Computed values

Q: What does transition-state theory on optB88-vdW//r2SCAN+rVV10 (no better than guessing on published processes) give for the initial uptake of tetrakis(dimethylamido)hafnium after the inhibitor trimethoxy(phenyl)silane (100 Pa; a layer with a one-molecule gap in each cell wherever it stays) on bare W(110) vs. a-HfO2 (6.7 OH/nm²) (precursor pressure of 10 Pa) (remark: r2SCAN+rVV10 missed its lab check on sticking probabilities; first steps on ideal surfaces, not a film's selectivity; one patch of a glass that a learned potential made; this approach missed its lab check on selectivity; uptake on HfO2 is rough; uptake on W(110) may be too high)?
A: The base-10 logarithm of the uptake rate on W(110) relative to HfO2 at 250 °C is 6.1 and the base-10 logarithm of the uptake rate on W(110) relative to HfO2 at 350 °C is 6.6.